DFT results

When an ordered monolayer of the carboxylic acid C11H5F17O2 (R-COOH → RCOO* + ½ H2, R = 1H,1H,2H,2H-perfluorodecyl) on unmodified copper (110) (Γ = 3.72 molecules nm⁻², 2/cell) is calculated with BEEF-vdW on rev-vdW-DF2 geometries (remark: not checked against measurements; a thicker slab binds a little more weakly), the grafting energy per molecule from the vapour onto the ungrafted surface (favourable when negative) is -1.65 eV.

When the reaction Ru(cymene)(chd)* → Ru(chd)* + cymene* on Ru(10-11) (chd: 1,3-cyclohexadiene, cymene: p-cymene) is calculated with r²SCAN+rVV10//rev-vdW-DF2 (remark: this method puts whole depositions too far uphill; an adsorbate's ring lies on the surface, and has nearly left its metal), the reaction energy for separately adsorbed reactants and products is -3.68 eV.

When a Si dangling bond (backed by three Si, a centre of the Pb family) near the interface of SiO$_{2}$ on (001) silicon (model 2) (1.2 Å into the Si from interface 2, total charge 0, reaction: Si-H + NH3 → Si-NH2 + H2) is calculated with r²SCAN + harmonic transition-state theory (remark: one path at one site in one model; the bonds that change differ from those named; only H's modes are counted; no tunnelling; not checked against measurements), the deuterium kinetic isotope effect (k$_{H}$/k$_{D}$) on the forward rate constant at 125 °C is 6.0 and the deuterium kinetic isotope effect (k$_{H}$/k$_{D}$) on the forward rate constant at 400 °C is 2.9.

We ran r²SCAN-D4/SMD//B3LYP-D4 on Ge–Ge bond scission in Ge(GeH$_{3}$)$_{2}$(OH)-GeH$_{3}$ (Ge cluster model) by aqueous OH⁻ in the presence of N(CH$_{3}$)$_{4}$⁺ (adduct-free direct pathway, 1 M etchant as a preformed complex, 3 added explicit waters) (remark: this method missed its lab check; no saddle was found, so a constrained structure stands in for it) and found that its ΔG(TS1) vs. separated reactants (Ge-O forms, Ge-Ge breaks, 25 °C) is 74.1 kJ/mol.

When a Zn atom (bonded to 5 O at 2.02 to 2.29 Å) in amorphous InZnO_x (In/Zn = 1/5) (melt-quench model no. 3, without defects) is calculated with HSE06 on r²SCAN geometries (remark: such values missed their lab check; a learned potential made the glass), the electric quadrupole interaction constant C_Q(⁶⁷Zn) is 9.9 MHz.

We ran HSE06 on the point defect Mo$_{In}$ in bixbyite In$_{2}$O$_{3}$ (#206) (charge +2, spin 1/2, on the In site with 6 O at a mean 2.19 Å, about C2 symmetry, nucleus: Mo with 6 O at 1.87 to 2.19 Å, part of the defect and with the most spin) (remark: not checked against measurements) and found that its ⁹⁵Mo quadrupolar coupling constant C$_{Q}$ is -3.39 MHz and its EFG asymmetry parameter η is 0.27.

We ran HSE06 on the (Hf$_{Y}$ + H$_{i}$) complex in C-type Y$_{2}$O$_{3}$ (charge -1, spin 1/2, on the Y site with 6 O at a mean 2.28 Å, about C1 symmetry, nucleus: H with 4 Y at 2.28 to 2.37 Å and 5 O at 2.54 to 2.61 Å, part of the defect, 4.23 Å from the atom with the most spin) and found that its ¹H HFC A$_{xx}$ (principal value of smallest magnitude) is -0.26 MHz, its intermediate-magnitude principal value of the ¹H hyperfine tensor is -0.29 MHz and its largest-magnitude principal value of the ¹H hyperfine tensor is 0.92 MHz.

We ran DD-PBE0 on HSE06 geometries on the point defect Hg$_{Al}$ in alpha-Al$_{2}$O$_{3}$ (#167) (charge 0, spin 1/2, about C1 symmetry, nucleus: Hg with 6 O at 2.05 to 2.31 Å, part of the defect, 2.2 Å from the atom with the most spin) (remark: the isotropic part lacks core polarization) and found that its isotropic ¹⁹⁹Hg hyperfine coupling a is -1632 MHz and its anisotropic ¹⁹⁹Hg hyperfine constant b (A∥ = a + 2b) is 146 MHz.

We ran HSE06 on (V_O + F) near the interface of amorphous SiO$_{2}$ with overlying orthorhombic Hf$_{0.5}$Zr$_{0.5}$O$_{2}$(100) (in orthorhombic Hf$_{0.5}$Zr$_{0.5}$O$_{2}$, 1.8 Å from interface 1) (remark: one site in one model) and found that its integrated spin density in charge state 0 is 1 μB, its length of the shortest bond formed by the F atom, with Hf, charge state 0 is 2.101 angstrom, its IAO partial charge on F (charge state 0) is -0.50 e and its max. Hirshfeld spin per atom (Zr, q = 0) is 0.62 μB.

We ran r²SCAN+rVV10 on the reaction Si-CH3 + HBr → Si-Br + CH4 of one molecule with one Si-CH3 bond in porous organosilica glass (SiCOH) with Me/Si = 2/3 (simulation cell: Si$_{27}$C$_{18}$O$_{45}$H$_{54}$) (in the cleavage product of one 1.84 Å bond selected for a low-lying TS, attacked Si originally coordinated to 3 O and 1 C, departing C to 3 H and 1 Si at 111°, 111° and 112° relative to that bond) (remark: the glass is a bond-switching model) and found that its Si(attacked)–Br(molecule) distance is 2.21 angstrom.

When an O atom (bonded to 1 Ga and 2 Zn; 3.74 Å from the defect) at an O vacancy (charge +2; the missing O was bonded to 2 Ga and 1 Zn; nearest metals Ga at 1.9 Å, Zn at 2.6 Å, Ga at 2.6 Å, Ga at 3.3 Å and Zn at 3.4 Å) in amorphous In-Ga-Zn oxide (In:Ga:Zn = 1:3:2) is calculated with r2SCAN (remark: such values missed their lab check; a learned potential made the glass), the ¹⁷O quadrupole coupling C_Q (eQV_zz/h) is 4.96 MHz and the EFG asymmetry parameter η is 0.23.

When vacancy-assisted W migration in cubic RuSi (#221) (substituting for Ru, as a complex with a vacant Ru site) is calculated with PBEsol on r²SCAN geometries (remark: not checked against measurements; may not be converged with the cell's size), the solute–vacancy binding energy (positive = attractive) is -0.15 eV.

We ran rev-vdW-DF2 on SiH$_{2}$I$_{2}$ on CO-precovered (5.7 nm⁻²) Ni-terminated δ-Ni$_{2}$Si(100), b<a<c (A = 1.05 nm²) (remark: the layer rearranges into a higher form than its reference, and a lower one may exist; it may split as it lands) and found that its nearest surface Ni distance from adsorbate Si is 2.28 angstrom, its nearest surface Ni distance from adsorbate H is 1.55 angstrom, its nearest surface Ni distance from adsorbate I is 2.52 angstrom, its longest iodine-silicon bond length in the adsorbate is 2.90 angstrom and its longest silicon-hydrogen bond length in the adsorbate is 1.80 angstrom.

We ran HSE06 on W on Hf's site near the interface of monoclinic HfO2(001) on amorphous SiO2 (interface 2 + 1.1 Å into m-HfO$_{2}$, 7 oxygen neighbours) (remark: one site in one model; includes a wider rearrangement of the stack; this method missed its lab check; includes rebonding) and found that its ε$_{opt}$(-2→-1) above the m-HfO$_{2}$ VBM is 3.40 eV, its reorganization energy in the final charge state, q = -2 → -1 is 2.00 eV and its offset ΔQ of the potential energy minima in the configuration coordinate diagram, -1/-2 is 18.3 amu^½ Å.

We ran transition-state theory on PBEsol with r²SCAN+rVV10's prefactor on a single sulfur atom on the (111) face of gold (remark: the same calculation in r2SCAN+rVV10 missed its lab check on barriers) and found that its surface-diffusion hop rate per path, lowest-barrier direction, 25 °C is 46000 s⁻¹, its surface-diffusion hop rate per path, lowest-barrier direction, 100 °C is 1.9e+06 s⁻¹, its surface-diffusion hop rate per path, lowest-barrier direction, 250 °C is 1.4e+08 s⁻¹ and its surface-diffusion hop rate per path, lowest-barrier direction, 400 °C is 1.5e+09 s⁻¹.

When solid Pt(cod)(Me)Br (crystal of discrete molecules, P212121, 4 f.u. per primitive cell) is calculated with rev-vdW-DF2, the density ρ is 2.740 g cm⁻³, the smallest of the lattice parameters a, b and c is 6.940 angstrom, the second-shortest cell length is 10.958 angstrom, the max(a, b, c) is 12.694 angstrom and the lowest optical phonon frequency ω$_{opt}$(Γ) is 21 1/cm.